- reaction MoBr4(g) + SiHCl3(g) → Mo(SiCl3)Br3(g) + HBr(g): ωB97M-V//ωB97X-D3(BJ) (ωB97X-V for some structures) (remark: not checked against measurements) enthalpy barrier at 298 K with respect to the free reactants on the triplet potential energy surface 149.1 kJ mol⁻¹
- CH2C(C)CH(a) → CH2CC(a) + CH(a), RuAl(110), Al/Ru termination: harmonic transition-state theory on optB88-vdW//rev-vdW-DF2 (remark: the same calculation in rev-vdW-DF2 missed its lab check on barriers) log10 of the forward rate constant in s⁻¹ at 200 °C 9.0, log10 of the forward rate constant in s⁻¹ at 300 °C 9.8, log10 of the forward rate constant in s⁻¹ at 400 °C 10.3, log10 of the site-normalized backward rate constant in s⁻¹ at unit coverages, 300 °C 3.8
- hydroxylated α-Al2O3 (0001) with a bridging OH density of 15.3 nm⁻², reaction O-H* + AlMe2Cl → O-AlMe2* + HCl (first ligand exchange), 1.37 nm² surface cell: rev-vdW-DF2//r2SCAN+rVV10 (remark: r2SCAN+rVV10 missed its lab check on barriers; a lower path may exist; the saddle may be that of another motion) Ea (from the adsorbed state) 1.27 eV, energy of the transition state with respect to the infinitely separated reactants -0.57 eV, Ea,rev (from adsorbed products) 0.28 eV, effective activation barrier E_eff (maximum height of any state above any preceding state, desorption included) 1.55 eV
- A-type lanthana, Hf_La–O_i center, charge 0, spin 1/2, about Cs symmetry, nucleus: O with 1 Hf at 2.02 Å, 1 O at 2.13 Å and 2 La at 2.47 Å, part of the defect, 2.13 Å from the atom with the most spin: HSE06 (remark: this charge is never the stable one) p-orbital spin population in the atom's PAW sphere 0.391 electrons